First-principles data

Crystal & Space group & Theory & Result \\
\hline
rock-salt AsZr & - & r2SCAN & plasma energy in r2SCAN 6.12 eV; resistivity at 300 K of a square wire 8 nm wide in r2SCAN 48.1 μΩ cm; phonon-limited resistivity at 77 K by Ziman's formula in r2SCAN 8.13 μΩ cm; rise of the phonon-limited resistivity with temperature at 300 K in r2SCAN 0.35 % per K; Drude lifetime of the electrons at 300 K in r2SCAN 3.2 fs; ratio of the highest to the lowest resistivity by direction in r2SCAN 1 \\
CsCl-type HgLu & Pm$\bar{3}$m, cubic & r2SCAN & plasma energy in r2SCAN 5.53 eV; resistivity at 300 K of a square wire 8 nm wide in r2SCAN 28.4 μΩ cm; phonon-limited resistivity at 77 K by Ziman's formula 4.58 μΩ cm; rise of the phonon-limited resistivity with temperature at 300 K in r2SCAN 0.34 % per K; Drude lifetime of the electrons at 300 K in r2SCAN 7.9 fs; ratio of the highest to the lowest resistivity by direction in r2SCAN 1 \\
BaRh & Cmcm, orthorhombic & r2SCAN & plasma energy in r2SCAN 3.05 eV; resistivity at 300 K of a square wire 8 nm wide in r2SCAN 20.3 μΩ cm; phonon-limited resistivity at 77 K by Ziman's formula in r2SCAN 6.79 μΩ cm; rise of the phonon-limited resistivity with temperature at 300 K in r2SCAN 0.34 % per K; Drude lifetime of the electrons at 300 K in r2SCAN 17.6 fs; ratio of the highest to the lowest resistivity by direction in r2SCAN 6.8 \\
NiPdZn$_2$ & P4/mmm, tetragonal & r2SCAN & plasma energy in r2SCAN 6.65 eV; resistivity at 300 K of a square wire 8 nm wide in r2SCAN 13.2 μΩ cm; phonon-limited resistivity at 77 K by Ziman's formula in r2SCAN 0.80 μΩ cm; Drude lifetime of the electrons at 300 K in r2SCAN 24.0 fs; ratio of the highest to the lowest resistivity by direction 1.47; phonon-limited resistivity at 300 K along the best direction 3.62 μΩ cm \\
BiCHf$_2$ & P6$_3$/mmc, hexagonal & r2SCAN & plasma energy in r2SCAN 5.71 eV; resistivity at 300 K of a square wire 8 nm wide in r2SCAN 23.5 μΩ cm; phonon-limited resistivity at 77 K by Ziman's formula in r2SCAN 3.59 μΩ cm; rise of the phonon-limited resistivity with temperature at 300 K in r2SCAN 0.36 % per K; Drude lifetime of the electrons at 300 K in r2SCAN 8.1 fs; ratio of the highest to the lowest resistivity by direction in r2SCAN 2.93 \\
delafossite O$_2$PdRh & - & r2SCAN & plasma energy in r2SCAN 3.38 eV; resistivity at 300 K of a square wire 8 nm wide in r2SCAN 15.6 μΩ cm; phonon-limited resistivity at 77 K by Ziman's formula in r2SCAN 2.56 μΩ cm; rise of the phonon-limited resistivity with temperature at 300 K in r2SCAN 0.36 % per K; Drude lifetime of the electrons at 300 K in r2SCAN 31.6 fs; ratio of the highest to the lowest resistivity by direction in r2SCAN 259.58 \\
AlLi$_2$Pd & F$\bar{4}$3m, cubic & r2SCAN & plasma energy in r2SCAN 7.62 eV; resistivity at 300 K of a square wire 8 nm wide in r2SCAN 18.9 μΩ cm; phonon-limited resistivity at 77 K by Ziman's formula in r2SCAN 1.05 μΩ cm; rise of the phonon-limited resistivity with temperature at 300 K in r2SCAN 0.39 % per K; Drude lifetime of the electrons at 300 K in r2SCAN 11.0 fs; ratio of the highest to the lowest resistivity by direction in r2SCAN 1 \\
CSbTi$_2$ & P6$_3$/mmc, hexagonal & r2SCAN & plasma energy in r2SCAN 4.89 eV; resistivity at 300 K of a square wire 8 nm wide in r2SCAN 31.0 μΩ cm; phonon-limited resistivity at 77 K by Ziman's formula in r2SCAN 3.70 μΩ cm; rise of the phonon-limited resistivity with temperature at 300 K in r2SCAN 0.393 % per K; Drude lifetime of the electrons at 300 K in r2SCAN 7.5 fs; ratio of the highest to the lowest resistivity by direction 2.07 \\
As$_2$Co$_2$Cs & I4/mmm, tetragonal & r2SCAN & plasma energy in r2SCAN 3.02 eV; resistivity at 300 K of a square wire 8 nm wide in r2SCAN 28.8 μΩ cm; phonon-limited resistivity at 77 K by Ziman's formula in r2SCAN 3.32 μΩ cm; rise of the phonon-limited resistivity with temperature at 300 K in r2SCAN 0.37 % per K; Drude lifetime of the electrons at 300 K in r2SCAN 24.4 fs; ratio of the highest to the lowest resistivity by direction in r2SCAN 10.41 \\
AsSSb$_2$Th$_2$ & Pmma, orthorhombic & r2SCAN & plasma energy in r2SCAN 4.67 eV; resistivity at 300 K of a square wire 8 nm wide in r2SCAN 14.2 μΩ cm; phonon-limited resistivity at 77 K by Ziman's formula in r2SCAN 2.59 μΩ cm; rise of the phonon-limited resistivity with temperature at 300 K in r2SCAN 0.35 % per K; Drude lifetime of the electrons at 300 K in r2SCAN 15.2 fs; ratio of the highest to the lowest resistivity by direction 26.86 \\
BaHSn & Cmcm, orthorhombic & r2SCAN & plasma energy in r2SCAN 3.07 eV; resistivity at 300 K of a square wire 8 nm wide in r2SCAN 46.6 μΩ cm; phonon-limited resistivity at 77 K by Ziman's formula in r2SCAN 14.89 μΩ cm; rise of the phonon-limited resistivity with temperature at 300 K 0.35 % per K; Drude lifetime of the electrons at 300 K in r2SCAN 7.9 fs; ratio of the highest to the lowest resistivity by direction in r2SCAN 5.16 \\
OsSi & Pm$\bar{3}$m, cubic & r2SCAN & plasma energy in r2SCAN 6.22 eV; phonon-limited resistivity at 77 K by Ziman's formula in r2SCAN 0.75 μΩ cm; rise of the phonon-limited resistivity with temperature at 300 K in r2SCAN 0.37 % per K; Drude lifetime of the electrons at 300 K in r2SCAN 27.3 fs; ratio of the highest to the lowest resistivity by direction in r2SCAN 1; phonon-limited resistivity at 300 K along the best direction in r2SCAN 4.63 μΩ cm \\